{"compound": "Ca₃SnTe₄", "space_group": "#65", "method": "r²SCAN+rVV10", "first-order pressure coefficient of the electronic gap [meV/GPa]": -94.3, "calculated V(dE_g/dV) [eV]": 4.02, "calculated dE_g^dir/d ln V [eV]": 0.02, "bulk modulus B [GPa]": 42.6}
{"compound": "BaZr(PO₄)₂", "space_group": "#147", "method": "r2SCAN meta-GGA", "electron effective mass [m_e]": 3.70}